Q: What does r2SCAN-L give for BaMoF8 in P422 (element: F)?
A: The mean ¹⁹F isotropic shielding is -126 ppm and the site-to-site variation in ¹⁹F isotropic magnetic shielding is 0 ppm.